Computed values

Rh(acac)2 adsorbed on Rh(111) precovered with 15.9 Si per nm², 1.57 nm² cell, acac: acetylacetonate by optB88-vdW//rev-vdW-DF2 (remark: the same calculation in rev-vdW-DF2 missed its lab check on clean surfaces) => energy of formation from Rh(s), CH4(g), H2O(g) and H2(g) 7.83 eV
the aqueous cleavage of the Zr-N bond of Zr(OH)3-NH2 (a cluster model of the oxidised surface of a nitride of Zr) by HF2⁻, 3 further explicit waters, etchant at 1 mol/L, a path on which the metal first binds the new group by PBE0-D3(BJ)/SMD//B3LYP-D4 (remark: this method missed its lab check; includes the metal's uptake of water; the metal may hold too few waters) => Gibbs free energy of the reactant complex relative to the separated reactants at 25 °C -77.3 kJ/mol, activation free energy from the separated reactants to the first transition state (Zr–F bond formation) at 25 °C -42.4 kJ/mol, Gibbs free energy of the first intermediate (bond intact, new non-water ligand on the metal) relative to the separated reactants at 25 °C -113.3 kJ/mol, free energy of the second transition state (formation of the Zr–F bond) relative to the isolated reactants at 25 °C -79.8 kJ/mol, ΔG of the second intermediate vs. separated reactants (bond intact, new ligand other than H2O on the metal, 25 °C) -139.6 kJ/mol, free energy at 25 °C of the third activated complex (cleavage of the Zr-N bond) with the separated reactants taken as zero -96.1 kJ/mol
non-crystalline InGaZnO4 formed by cooling at 3 kelvin per picosecond, O atom (bonded to 1 Ga and 2 Zn; to 1 Ga and 3 Zn without the defect; 1.88 Å from the defect) at interstitial H (charge -1; as a hydroxyl; nearest metals Ga at 2.4 Å, In at 2.5 Å, Zn at 2.6 Å, In at 2.6 Å and Ga at 3.5 Å) by HSE06 on r2SCAN geometries (remark: such values missed their lab check; a learned potential made the glass; metals trap two of the electrons, and in HSE06 such forms are almost never as stable as charge +1; includes a lasting rearrangement of the glass) => NQCC C_Q for ¹⁷O -5.08 MHz
the aqueous cleavage of the Si-N bond of Si(NHSiH3)3-NH2 (a cluster model of silicon nitride) by water (helped by H2SO4), 3 further explicit waters, etchant at 1 mol/L, its parts already together, associative path by PBE0-D3(BJ)/SMD//B3LYP-D4 (remark: this method missed its lab check; ωB97M-V's Si-N barriers are far below those from measured etch rates) => Gibbs free energy barrier at 25 °C (largest rise from the reactants or any preceding minimum) 42.6 kJ/mol, common logarithm of the transition-state theory (TST) rate per bond per second with 1 molar pre-associated etchant at 25 °C 5.3
amorphous Al2O3 with 7.2 OH per nm², inhibitor layer of CF3COOH (bound by CF3COOH + OH* → C2O2F3* + H2O), 1.11 nm² cell, 0.9 molecules per nm² by r2SCAN+rVV10 (remark: one patch of a glass that a learned potential made; the slab has a lower form) => van der Waals surface coverage 0.19, largest opening diameter 9.0 Å, average adsorbate height above the surface (to the top atom of each molecule) 2.2 Å
4H-SiC (P63mc) with a substitutional B concentration of 1.3×10²¹/cm³ (2.78% of Si lattice sites), periodic array of neutral dopants, site beside 4 C (hexagonal), at the undoped r2SCAN lattice, a competing form, moved to the site beside 4 C (quasi-cubic), site symmetry 3m by DFT (r2SCAN) (remark: not checked against measurements) => E − E(preferred form, site symmetry 3m) 0.03 eV, average first-shell distance around boron 1.768 Å, min. NN distance of B 1.737 Å, largest distance from B to a nearest neighbor 1.778 Å, magnitude of the B off-centring from the lattice site 0.03 Å
bare (110)-oriented tungsten surface, O atom (in C2H5O; bonded to C, and to W of the surface) of reacted Si(OEt)4 (split into C6H15O3Si (on W) and C2H5O (on W)), coverage 0.88 per nm² by RPBE ΔSCF on r2SCAN+rVV10 geometries (remark: its lab check passed, but had no case like this; other products may be lower) => binding energy of the O 1s photoemission line (zero at the Fermi level, calibrated using one measured line) 531.08 eV
Mo3Al (space group Pm-3n), randomly distributed Mo vacancies, 12.0 per 100 lattice sites, or 16% of the Mo sites by LDA on PBEsol geometries => density of states at the Fermi level 0.68 states/(eV atom)